With r²SCAN, we obtain for a neutral Cu-on-Rh antisite (next to 4 Al and 4 Cu) in Al3CuRh4 (space group #47) (32-atom host supercell) a D(E) averaged from about 0.4 eV below to about 0.4 eV above EF of 0.320 states/eV per atom.

With r²SCAN, we obtain for Sr-site La in Ga2Ca2Sr (space group #139) (sublattice concentration 1/5) a lattice parameter a of 4.845 Å, a unit cell dimension c of 13.04 Å, a mean dopant-site bond length (CN = 16) of 3.819 Å and a relative change in mean atomic volume of -1.493 %.

With mBEEF, we obtain for RuAgKF6 (space group #149) (remark: doubtful: the cell's symmetry or starting geometry may have kept it from a lower structure) a max. atomic spin moment ms of 1.561 μ_B.

With HSE06+D3(BJ), we obtain for Hf-site Ta in Zr2HfS6 (space group #148) (sublattice concentration 1/4) a computed maximum bandgap in the neighbourhood of the Fermi energy of 1.438 eV and a computed HOMO-LUMO energy gap ΔEHL of 0.000 eV.

With SevenNet-0 (machine-learned potential), we obtain for Zn3CaPS2Cl (space group #71) a maximum zone-centre phonon frequency ω_max of the modelled cell of 375.4 cm^-1.

With r²SCAN, we obtain for a (0 1 0)-oriented surface of Zr2Sc2O7 (space group #12) (13.3 Å thick) a computed lowest direct bandgap of 4.399 eV.

Calculations on SnIrNp (space group #189) with r²SCAN yield a magnetization M of 1.15 μB/atom.

With MS0, we obtain for a two-dimensional crystal of MoTaS3Se (space group #26) (layer number N = 1) (remark: doubtful: it includes the strain energy of another functional's geometry) a heat of formation of -0.87 eV per atom.

Calculations on a neutral Cu-on-Pd antisite (12-fold site) in CuPd5As (space group #123) (28-atom host supercell) with HSE06 yield a D(E) averaged from about 0.4 eV below to about 0.4 eV above EF of 0.333 states/eV per atom.

With TM, we obtain for a (1 0 0)-oriented surface of Ru2CaC2 (space group #139) (7.5 Å thick) (remark: doubtful: it includes the strain energy of another functional's geometry) a surface energy per unit area of 1.83 J m⁻².

With AM05, we obtain for a (10-11)-oriented surface of In2Li3 (space group #166) (3.9 Å thick) a D(E) averaged from about 0.2 eV below to about 0.2 eV above EF of 0.641 states/eV per atom.

With HSE06, we obtain for the (101) surface of BaScAs (space group P4/nmm) (11.9 Å film) (remark: doubtful: it includes the strain energy of another functional's geometry) a surface energy per unit area of 0.83 J m⁻².